Computed values

At the PBE0@PBE level, the (110) surface plane of MgTe (magnesium telluride) (Fm-3m, No. 225) (film 4.2 angstroms in thickness) shows an ionization potential (IP) of 5.8 eV.